| Compound | Space group | Functional | Remark | Result |
|---|---|---|---|---|
| orthorhombic perovskite ScVO3 | - | DFT (r2SCAN) | - | elongation of the equilibrium shape 1.004; flatness of the equilibrium shape 1.14; mean surface energy of the equilibrium shape 1.45 J/m²; formation energy of a 5 nm particle -3.095 eV per atom; sphericity of the equilibrium shape 0.92 |
| Dy2 Sb1 Se1 | Pmmn | r2SCAN+rVV10 | - | elongation of the equilibrium shape 1; flatness of the equilibrium shape 1.023; mean surface energy of the equilibrium shape 0.71 J/m²; formation energy of a 5 nm particle -1.555 eV per atom; sphericity of the equilibrium shape 0.81 |
| Y2AgGa3 intermetallic | P3m1 | DFT (r2SCAN) | - | elongation of the equilibrium shape 1; flatness of the equilibrium shape 1.151; share of the equilibrium shape on its main form of face 29 %; mean surface energy of the equilibrium shape 1.24 J/m²; formation energy of a 5 nm particle -0.444 eV per atom; sphericity of the equilibrium shape 0.95 |
| nickel manganese sulfide NiMn2S4 | Fd-3m | DFT (r2SCAN) | with most of the surface rearranged | elongation of the equilibrium shape 1; flatness of the equilibrium shape 1; mean surface energy of the equilibrium shape 0.511 J/m²; formation energy of a 5 nm particle -0.744 eV per atom |
| Y5InSe4 | I4/m | r2SCAN+rVV10 | - | elongation of the equilibrium shape 1.01; flatness of the equilibrium shape 1; mean surface energy of the equilibrium shape 0.79 J/m²; formation energy of a 5 nm particle -1.594 eV per atom; sphericity of the equilibrium shape 0.83; share of the equilibrium shape on {001} 32.6 % |
| barium zirconium oxide Ba4ZrO6 | R-3c | DFT (r2SCAN) | - | elongation of the equilibrium shape 1.356; flatness of the equilibrium shape 1; share of the equilibrium shape on its main form of face 41 %; mean surface energy of the equilibrium shape 0.73 J/m²; formation energy of a 5 nm particle -2.995 eV per atom; sphericity of the equilibrium shape 0.94 |
| B6 Ba2 O13 Zn2 | P-1 | r2SCAN+rVV10 | - | elongation of the equilibrium shape 1.2; flatness of the equilibrium shape 1.58; share of the equilibrium shape on its main form of face 35 %; mean surface energy of the equilibrium shape 0.85 J/m²; formation energy of a 5 nm particle -2.581 eV per atom; sphericity of the equilibrium shape 0.853 |
| hafnium gallium antimonide Hf2GaSb3 | P-4m2 | DFT (r2SCAN) | - | elongation of the equilibrium shape 1; flatness of the equilibrium shape 1.203; share of the equilibrium shape on its main form of face 24 %; mean surface energy of the equilibrium shape 1.02 J/m²; formation energy of a 5 nm particle -0.333 eV per atom; sphericity of the equilibrium shape 0.95 |
| Sc6C3Se2 | C2/m | DFT (r2SCAN) | - | elongation of the equilibrium shape 1; flatness of the equilibrium shape 1.174; share of the equilibrium shape on its main form of face 57 %; mean surface energy of the equilibrium shape 0.96 J/m²; formation energy of a 5 nm particle -1.032 eV per atom; sphericity of the equilibrium shape 0.84 |
| Zr2NbGe2 | P4/mbm | r2SCAN+rVV10 | - | elongation of the equilibrium shape 1; flatness of the equilibrium shape 1.01; mean surface energy of the equilibrium shape 2.25 J/m²; formation energy of a 5 nm particle -0.539 eV per atom; sphericity of the equilibrium shape 0.96 |
| lanthanum tungsten oxide La6WO12 | R-3 | DFT (r2SCAN) | - | elongation of the equilibrium shape 1; flatness of the equilibrium shape 1.01; share of the equilibrium shape on its main form of face 69 %; mean surface energy of the equilibrium shape 0.722 J/m²; formation energy of a 5 nm particle -3.403 eV per atom; sphericity of the equilibrium shape 0.86 |
| Ge1 Mo1 Si1 | P4/nmm | DFT (r2SCAN) | - | elongation of the equilibrium shape 1; flatness of the equilibrium shape 1.3; share of the equilibrium shape on its main form of face 22 %; mean surface energy of the equilibrium shape 1.986 J/m²; formation energy of a 5 nm particle -0.079 eV per atom; sphericity of the equilibrium shape 0.95 |
| lead zirconium oxide PbZr2O2 | I4/mmm | r2SCAN+rVV10 | - | elongation of the equilibrium shape 1; flatness of the equilibrium shape 1.11; share of the equilibrium shape on its main form of face 35 %; mean surface energy of the equilibrium shape 1.252 J/m²; formation energy of a 5 nm particle -2.170 eV per atom; sphericity of the equilibrium shape 0.94 |
| beta-Al2TiO5 | Cmcm | DFT (r2SCAN) | - | elongation of the equilibrium shape 1.13; flatness of the equilibrium shape 1.14; share of the equilibrium shape on its main form of face 65 %; mean surface energy of the equilibrium shape 1.07 J/m²; formation energy of a 5 nm particle -3.195 eV per atom; sphericity of the equilibrium shape 0.836 |
| chromium tantalum oxide Cr2TaO6 | P42/mnm | DFT (r2SCAN) | - | elongation of the equilibrium shape 1.5; flatness of the equilibrium shape 1; mean surface energy of the equilibrium shape 1.21 J/m²; formation energy of a 5 nm particle -2.504 eV per atom; share of the equilibrium shape on {001} 2 % |
| Ho4 Se3 Te1 | P63/mmc | DFT (r2SCAN) | - | elongation of the equilibrium shape 1.03; flatness of the equilibrium shape 1; mean surface energy of the equilibrium shape 0.77 J/m²; formation energy of a 5 nm particle -1.713 eV per atom; sphericity of the equilibrium shape 0.94; share of the equilibrium shape on {0001} 3.7 % |
| strontium tantalum nitride Sr2TaN3 | C2/c | r2SCAN+rVV10 | - | elongation of the equilibrium shape 1.175; flatness of the equilibrium shape 1.2; share of the equilibrium shape on its main form of face 37 %; mean surface energy of the equilibrium shape 1.15 J/m²; formation energy of a 5 nm particle -1.228 eV per atom; sphericity of the equilibrium shape 0.87 |
| hafnium zirconium carbide HfZr4C4 | I4/m | DFT (r2SCAN) | - | elongation of the equilibrium shape 1; flatness of the equilibrium shape 1.1; share of the equilibrium shape on its main form of face 57 %; mean surface energy of the equilibrium shape 1.901 J/m²; formation energy of a 5 nm particle -0.689 eV per atom; sphericity of the equilibrium shape 0.84 |
| CeMgPd | P-62m | r2SCAN+rVV10 | with most of the surface rearranged | elongation of the equilibrium shape 1; flatness of the equilibrium shape 1.08; mean surface energy of the equilibrium shape 1.167 J/m²; formation energy of a 5 nm particle -0.343 eV per atom |
| zirconium molybdenum silicide ZrMoSi | Pnma | DFT (r2SCAN) | - | elongation of the equilibrium shape 1.01; flatness of the equilibrium shape 1.034; share of the equilibrium shape on its main form of face 31 %; mean surface energy of the equilibrium shape 2.37 J/m²; formation energy of a 5 nm particle -0.446 eV per atom; sphericity of the equilibrium shape 0.95 |
| Sn5Se6 | C2/m | r2SCAN+rVV10 | - | elongation of the equilibrium shape 1.01; flatness of the equilibrium shape 1.05; share of the equilibrium shape on its main form of face 26 %; mean surface energy of the equilibrium shape 0.333 J/m²; formation energy of a 5 nm particle -0.352 eV per atom; sphericity of the equilibrium shape 0.95 |
| YPdAu2 | Pmmn | DFT (r2SCAN) | - | elongation of the equilibrium shape 1.02; flatness of the equilibrium shape 1.1; share of the equilibrium shape on its main form of face 30 %; mean surface energy of the equilibrium shape 1.17 J/m²; formation energy of a 5 nm particle -0.637 eV per atom; sphericity of the equilibrium shape 0.93 |
| Fe2Pt3Al intermetallic | Cmmm | DFT (r2SCAN) | - | elongation of the equilibrium shape 1.02; flatness of the equilibrium shape 1.01; mean surface energy of the equilibrium shape 1.71 J/m²; formation energy of a 5 nm particle -0.383 eV per atom; sphericity of the equilibrium shape 0.90 |
| Cl9 Cs1 Rb2 Sb2 | P-3m1 | r2SCAN+rVV10 | - | elongation of the equilibrium shape 1; flatness of the equilibrium shape 1.18; share of the equilibrium shape on its main form of face 43 %; mean surface energy of the equilibrium shape 0.16 J/m²; formation energy of a 5 nm particle -1.630 eV per atom; sphericity of the equilibrium shape 0.90 |